Task: estimate the DFT-PBEsol result for V3GaC2 (P63/mmc).
Answer: resistivity at 300 K 24 μΩ cm

Q: What does DFT-PBEsol give for CsPbInCl6 (P312) (under uniaxial strain of -1.6% in the [11-20] direction) (remark: without LO-TO splitting)?
A: The highest zone-center phonon frequency is 256 cm⁻¹.

Task: estimate the DFT-PBEsol result for CoIrNi2Cu8 (I4/mmm).
Answer: net magnetic moment 0.2 μB per atom

Q: What does DFT-r2SCAN give for V2GaN (R-3m)?
A: The formation energy is -0.8 eV per atom.